Simulation summary

Ta2Fe2Ir3Rh [Fmmm] by HSE -> computed band gap 0.00 eV